Simulation summary

TaLiO₃ (Pnna) | a learned potential, on slabs that it relaxed and DFT didn't | mean surface energy of the equilibrium shape, from slabs that a learned potential relaxed and DFT didn't: 1.03 J/m² | share of the equilibrium shape on its main form of face, from slabs that a learned potential relaxed and DFT didn't: 56 % | flatness of the equilibrium shape, from slabs that a learned potential relaxed and DFT didn't: 1.04 | elongation of the equilibrium shape, from slabs that a learned potential relaxed and DFT didn't: 1.15 | sphericity of the equilibrium shape, from slabs that a learned potential relaxed and DFT didn't: 0.92